Y2IrSi(010) slab [Amm2, No. 38], t_film = 6.2 Å; PET-OMat-S (machine-learned potential); surface energy σ: 1.19 J m⁻²
HfZr4C5(110) slab [I4/mmm, No. 139], t_film = 9.3 Å; r2SCAN; surface energy σ: 1.76 J m⁻²
YTi2Ga2(100) slab [I4/mmm, No. 139], t_film = 4.0 Å; PBEsol; surface energy σ: 1.70 J m⁻²
Sc3Ir2Zn(110) slab [P4/mmm, No. 123], t_film = 6.7 Å; PET-OMAD-S (machine-learned potential); surface energy σ: 1.62 J m⁻²
BaMg2AgSi(100) slab [I4mm, No. 107], t_film = 6.8 Å; r2SCAN; surface energy σ: 0.89 J m⁻²
Ta2MnFe [Fm-3m], (110) surface, 4.3 Å film; LDA (VWN) (remark: doubtful: it includes the strain energy of another functional's geometry); surface energy σ: 2.94 J m⁻²
HfCoSi3(100) slab [Cmmm, No. 65], t_film = 7.6 Å; SevenNet-l3i5 (machine-learned potential); surface energy σ: 1.59 J m⁻²
Sc2Rh4Pt2B [I4/mmm], (101) surface, 4.6 Å film; SevenNet-0 (machine-learned potential); surface energy σ: 1.45 J m⁻²
TlAsSe3 [P21], (100) surface, 14.3 Å film; r2SCAN (remark: doubtful: it includes the strain energy of another functional's geometry); surface energy σ: 0.29 J m⁻²
Zr5GaSn2 [I4/mcm], (101) surface, 12.2 Å film; PBEsol; surface energy σ: 1.77 J m⁻²
FeCo4(100) slab [I4/m, No. 87], t_film = 9.4 Å; r2SCAN; surface energy σ: 2.80 J m⁻²
In2PAs(100) slab [Pmn21, No. 31], t_film = 6.3 Å; r2SCAN+SOC (remark: doubtful: it includes the strain energy of another functional's geometry); surface energy σ: 0.70 J m⁻²